DFT results

Compound  Case  Functional  Remark  Initial-state contribution to the In 1s binding energy shift from the average over In atoms in the defect-free film [eV]  Defect-induced initial-state shift in the In 1s binding energy of the same atom [eV]
amorphous oxide of In and Zn in the atomic ratio 1:1  In atom (bonded to 6 O; 3.52 Å from the defect) at interstitial H (charge -1; as H on metal; nearest metals Zn at 1.7 Å, Zn at 1.7 Å, Zn at 2.1 Å, In at 3.4 Å and Zn at 3.5 Å)  DFT (r2SCAN)  not checked against measurements; a learned potential made the glass; usually not the lowest form at this charge; includes a lasting rearrangement of the glass; without the cell's charged background, about 0.2 eV higher per unit of positive charge; with the core hole its sign may differ  0.10  0.20
a-InGaZnO4  In atom (with a share of the trapped electrons; neighbours O at 2.21, 2.25, 2.26 and 2.28 Å; nearest metal In at 2.83 Å; 1.59 Å from the defect) at an O vacancy with one H 3.5 Å away (charge -1; as H on metal; the missing O was bonded to 3 In and 1 Ga; the metals nearest to the vacant site are In at 1.6 Å, In at 1.8 Å, In at 2.2 Å, Zn at 3.5 Å and Ga at 3.6 Å)  DFT (r2SCAN)  not checked against measurements; a learned potential made the glass; metals trap two of the electrons, and in HSE06 such forms are almost never as stable as charge +1; without the cell's charged background, about 0.2 eV higher per unit of positive charge; with the core hole its sign may differ  0.49  0.52
amorphous In-Ga-Zn oxide (In:Ga:Zn = 4:2:3)  In atom (bonded to 5 O and 1 H; to 5 O without the defect; 2.01 Å from the defect) at interstitial H (charge -1; as H on metal; nearest metals Zn at 1.6 Å, In at 2.0 Å, Zn at 2.7 Å, Zn at 2.8 Å and Zn at 3.1 Å)  DFT (r2SCAN)  not checked against measurements; a learned potential made the glass; usually not the lowest form at this charge; includes a lasting rearrangement of the glass; without the cell's charged background, about 0.2 eV higher per unit of positive charge; with the core hole its sign may differ  -0.54  -0.36
amorphous phase of In-Ga-Zn-O with 5:1:6 cation stoichiometry  In atom (bonded to 5 O and 1 H; to 5 O without the defect; 2.01 Å from the defect) at interstitial H (charge -1; as H on metal; nearest metals Zn at 1.6 Å, Zn at 1.9 Å, In at 2.0 Å, Zn at 2.2 Å and In at 3.4 Å)  DFT (r2SCAN)  not checked against measurements; a learned potential made the glass; usually not the lowest form at this charge; without the cell's charged background, about 0.2 eV higher per unit of positive charge; with the core hole its sign may differ  -0.08  -0.02
amorphous In-Ga-Zn oxide (In:Ga:Zn = 10:1:1)  In atom (bonded to 6 O; 2.74 Å from the defect) at interstitial H (charge +1; as a hydroxyl; nearest metals In at 2.7 Å, In at 2.7 Å, In at 2.7 Å, In at 3.2 Å and In at 3.2 Å)  DFT (r2SCAN)  not checked against measurements; a learned potential made the glass; the structure isn't a minimum in HSE06; without the cell's charged background, about 0.2 eV higher per unit of positive charge; with the core hole its sign may differ  -0.15  0.42
amorphous oxide of In and Zn in the atomic ratio 1:3  In atom (bonded to 6 O; 3.94 Å from the defect) at an O vacancy (charge +2; the missing O was bonded to 1 In and 4 Zn; nearest metals Zn at 2.0 Å, Zn at 2.1 Å, Zn at 2.3 Å, In at 2.4 Å and Zn at 3.0 Å)  DFT (r2SCAN)  not checked against measurements; a learned potential made the glass; includes a lasting rearrangement of the glass; without the cell's charged background, about 0.2 eV higher per unit of positive charge; with the core hole its sign may differ  -0.07  0.00
amorphous In-Ga oxide (In:Ga = 3:1)  In atom (bonded to 5 O; to 6 O without the defect; 3.01 Å from the defect) at interstitial H (charge -1; as H on metal; nearest metals In at 1.7 Å, In at 2.0 Å, In at 3.0 Å, In at 3.3 Å and In at 3.4 Å)  DFT (r2SCAN)  not checked against measurements; a learned potential made the glass; usually not the lowest form at this charge; without the cell's charged background, about 0.2 eV higher per unit of positive charge; with the core hole its sign may differ  0.15  0.12
amorphous oxide of In and Zn in the atomic ratio 1:2  In atom (bonded to 5 O and 1 H; to 6 O without the defect; 2.08 Å from the defect) at an O vacancy holding one H (charge +1; as H on metal; the missing O was bonded to 2 In and 2 Zn; nearest metals Zn at 2.0 Å, In at 2.1 Å, Zn at 2.1 Å, In at 2.5 Å and Zn at 2.9 Å)  DFT (r2SCAN)  not checked against measurements; a learned potential made the glass; without the cell's charged background, about 0.2 eV higher per unit of positive charge; with the core hole its sign may differ  0.09  0.28